r2SCAN with spin–orbit coupling predicts that V₅W₂Fe (No. 139) has a Fe orbital moment for magnetization along the c axis of 0.045 μ_B. r2SCAN with spin–orbit coupling gives CrAsTe (Pca21) a Cr orbital moment for magnetization along the c axis of -0.009 μ_B, an As orbital moment for magnetization along the c axis of 0.002 μ_B, a Te orbital moment for magnetization along the c axis of 0.005 μ_B, an orbital moment of Cr for a-axis magnetisation of -0.009 μ_B, an orbital moment of As for a-axis magnetisation of 0.002 μ_B and an orbital moment of Te for a-axis magnetisation of 0.005 μ_B. r2SCAN with spin–orbit coupling gives Zr₆FeSb₂ (No. 189) a Fe orbital magnetic moment (spin quantization axis along b) of 0.046 μ_B. r2SCAN with spin–orbit coupling gives Ag2FeInO4 (P-3m1) a Fe orbital magnetic moment (spin quantization axis along [0.09 0.17 1]) of 0.021 μ_B and a Fe orbital magnetic moment (spin quantization axis along [0.50 1 −0.01]) of 0.016 μ_B. r2SCAN with spin–orbit coupling predicts that GdTaO4 (Cmc21) has an orbital moment of Gd for a-axis magnetisation of 0.016 μ_B and a Gd orbital moment for magnetization along the c axis of 0.016 μ_B. r2SCAN with spin–orbit coupling predicts that VFe₂Pt₆ (No. 69) has a Fe orbital moment for magnetization along the c axis of 0.040 μ_B and an orbital moment of Fe for a-axis magnetisation of 0.046 μ_B. r2SCAN with spin–orbit coupling predicts that Mn₂CuSnGe (No. 51) has a Ge orbital magnetic moment (spin quantization axis along b) of -0.001 μ_B and an orbital moment of Ge for a-axis magnetisation of 0.003 μ_B. r2SCAN with spin–orbit coupling gives MnGa₂S₄ (manganese thiogallate) (No. 111) a Mn orbital moment for magnetization along the c axis of 0.003 μ_B and an orbital moment of Mn for a-axis magnetisation of 0.006 μ_B. r2SCAN with spin–orbit coupling predicts that Y₂FeAuC (No. 123) has an Au orbital moment for magnetization along the c axis of -0.014 μ_B and an orbital moment of Fe for a-axis magnetisation of 0.020 μ_B. r2SCAN with spin–orbit coupling predicts that ScMoMn₄ (No. 216) has a Mn orbital magnetic moment (spin quantization axis along b) of 0.011 μ_B and an orbital moment of Mn for a-axis magnetisation of 0.008 μ_B. r2SCAN with spin–orbit coupling gives BaCrS₂ (No. 129) an orbital moment of Cr for a-axis magnetisation of -0.011 μ_B. r2SCAN with spin–orbit coupling gives Mn₂CrSe₆ (No. 12) a Mn orbital moment for magnetization along [1 0 2̄] of 0.028 μ_B, a Cr orbital moment for magnetization along [1 0 2̄] of -0.012 μ_B, a Mn orbital magnetic moment (spin quantization axis along b) of 0.029 μ_B and a Cr orbital magnetic moment (spin quantization axis along b) of -0.009 μ_B.